Relaxed structures from a DFT study of the aqueous cleavage of the Si-O bond of Si(OSiH3)2(OH)-OH (a cluster model of SiO2) by H3PO4 with H3O⁺; 3 further explicit waters, its parts already together

They can include metastable forms and fragments. Learned potentials proposed many of the starting structures.

The reactants' complex (20 H, 12 O, 1 P and 3 Si atoms, charge +1, singlet), relaxed in B3LYP-D4 in a continuum of water:
36
pbc="F F F"
O -0.593 1.553 -1.289
Si 1.02 1.63 -1.085
O 1.62 2.652 -2.178
Si 2.617 2.94 -3.463
O 1.737 0.192 -1.219
Si 1.966 -1.365 -1.697
O 1.253 2.209 0.446
O -2.889 -1.963 1.498
P -1.964 -1.209 0.486
O -2.008 0.288 0.647
O -2.467 -1.71 -0.888
O -0.496 -1.757 0.64
O 0.375 -1.004 3.064
O -2.019 -1.95 3.986
O -1.804 -0.348 -2.929
O -0.384 1.345 2.334
H -1.148 1.161 -0.565
H 3.306 1.686 -3.848
H 1.797 3.437 -4.591
H 3.609 3.965 -3.068
H 0.73 -1.898 -2.313
H 3.063 -1.387 -2.693
H 2.35 -2.176 -0.521
H 2.157 2.357 0.766
H -2.593 -1.954 2.463
H 0.295 1.734 1.698
H -2.192 -1.166 -1.727
H 1.204 -1.239 3.51
H -0.369 -1.392 3.586
H -0.041 -1.509 1.496
H -2.07 -2.822 4.411
H -2.503 -1.348 4.575
H -1.147 -0.836 -3.451
H -1.31 0.405 -2.531
H 0.026 0.497 2.726
H -1.128 0.985 1.728

The products' complex (20 H, 12 O, 1 P and 3 Si atoms, charge +1, singlet), relaxed in B3LYP-D4 in a continuum of water:
36
pbc="F F F"
O -2.079 1.112 1.091
Si -0.733 0.956 0.212
O 0.542 1.639 0.92
Si 2.17 1.747 1.179
O -0.982 1.594 -1.257
Si -0.463 2.857 -2.216
O -2.135 -0.842 2.992
O 1.125 -1.833 1.559
P -0.023 -2.048 0.521
O -1.289 -2.607 1.251
O 0.408 -2.941 -0.583
O -0.412 -0.638 -0.042
O -1.958 -0.633 -2.91
O 0.303 -1.851 -2.919
O 0.46 -0.788 3.867
O 1.975 0.096 -2.763
H -2.212 0.484 1.845
H 2.461 1.29 2.556
H 2.571 3.161 1.012
H 2.883 0.895 0.197
H -0.525 2.391 -3.616
H 0.92 3.221 -1.837
H -1.37 4.009 -2.013
H -2.855 -1.013 3.619
H 0.887 -1.434 2.459
H -1.703 -2 1.95
H 0.349 -2.333 -2.021
H -2.28 -0.359 -3.783
H -1.784 0.197 -2.424
H -1.305 -0.754 3.517
H -0.614 -1.389 -2.96
H 0.999 -1.101 -2.879
H 0.707 -1.339 4.629
H 0.881 0.074 4.027
H 2.761 0.005 -3.325
H 2.32 0.175 -1.858

An intermediate (20 H, 12 O, 1 P and 3 Si atoms, charge +1, singlet), relaxed in B3LYP-D4 in a continuum of water:
36
pbc="F F F"
O -1.253 2.207 1.319
Si -0.356 1.022 0.62
O 1.279 0.971 0.673
Si 2.533 1.007 -0.401
O -0.521 1.675 -0.965
Si -0.699 3.253 -1.452
O -0.213 0.254 2.5
O 0.556 -2.329 0.18
P -0.929 -1.927 -0.11
O -1.883 -2.698 0.859
O -1.243 -2.218 -1.536
O -1.113 -0.417 0.224
O -2.303 -1.407 3.105
O -0.843 -0.071 -2.906
O 1.338 -0.184 -4.232
O 1.626 -1.755 2.513
H -1.306 2.216 2.286
H 3.774 0.795 0.377
H 2.592 2.317 -1.091
H 2.378 -0.073 -1.403
H -0.346 3.288 -2.891
H 0.212 4.139 -0.69
H -2.098 3.707 -1.28
H -1.01 -0.254 2.796
H 0.942 -2.173 1.096
H -2.062 -2.254 1.749
H -1.015 -0.966 -2.441
H -2.198 -1.924 3.921
H -3.194 -1.022 3.155
H 0.535 -0.39 2.584
H -0.714 0.613 -2.17
H 0.039 -0.139 -3.433
H 1.303 -0.83 -4.956
H 2.074 -0.473 -3.668
H 1.547 -2.409 3.226
H 2.574 -1.553 2.443

An intermediate (20 H, 12 O, 1 P and 3 Si atoms, charge +1, singlet), relaxed in B3LYP-D4 in a continuum of water:
36
pbc="F F F"
O -0.077 -1.356 -2.513
Si -0.374 -0.201 -1.012
O 1.112 0.436 -1.221
Si 2.038 1.794 -1.197
O -1.635 0.423 -1.835
Si -2.818 1.557 -1.613
O -0.491 -1.593 -0.095
O -1.539 1.626 2.693
P -0.542 0.712 1.96
O 0.836 1.202 2.424
O -0.778 -0.778 2.395
O -0.729 0.789 0.445
O 2.248 -2.276 0.521
O -4.02 1.162 2.489
O 2.896 -0.115 2.025
O 2.24 -2.467 -2.272
H 0.834 -1.823 -2.497
H 1.379 2.868 -0.418
H 3.343 1.456 -0.583
H 2.251 2.255 -2.59
H -3.74 1.134 -0.533
H -2.225 2.873 -1.281
H -3.563 1.65 -2.889
H -0.652 -2.432 -0.555
H -2.554 1.439 2.586
H 2.375 -2.493 -1.295
H -0.755 -1.379 1.6
H 3.549 0.414 1.538
H 2.437 -3.097 1.002
H 1.274 -2.191 0.524
H -4.549 1.861 2.907
H -4.297 1.158 1.557
H 2.713 -0.91 1.456
H 1.713 0.622 2.222
H 2.277 -3.391 -2.564
H -0.179 -0.932 -3.382

The products' complex (20 H, 12 O, 1 P and 3 Si atoms, charge +1, singlet), relaxed in B3LYP-D4 in a continuum of water:
36
pbc="F F F"
O -1.544 -1.151 -0.939
Si -0.156 -0.314 -1.126
O -0.563 1.125 -1.685
Si -0.91 2.739 -1.656
O 0.874 -1.082 -2.113
Si 1.084 -1.424 -3.733
O -2.626 1.194 2.015
O 0.73 -0.082 2.795
P 0.8 0.809 1.508
O 0.642 -0.209 0.306
O -0.229 1.884 1.441
O 2.237 1.364 1.449
O -3.752 0.271 -0.059
O 4.127 -0.222 1.05
O -1.74 -0.882 3.4
O 3.126 -2.147 -0.543
H -1.529 -2.081 -0.663
H 0.27 3.495 -1.188
H -1.236 3.129 -3.047
H -2.076 2.987 -0.782
H 1.205 -0.153 -4.481
H 2.326 -2.217 -3.837
H -0.079 -2.198 -4.219
H -2.426 0.389 2.581
H -0.18 -0.428 3.041
H 3.032 0.686 1.301
H -1.7 1.543 1.746
H -3.047 -0.275 -0.475
H -3.102 0.853 1.155
H -3.969 0.958 -0.709
H 4.403 -0.653 1.874
H 3.791 -0.954 0.462
H -1.939 -0.921 4.35
H -1.979 -1.756 3.046
H 3.75 -2.494 -1.198
H 2.386 -1.785 -1.067
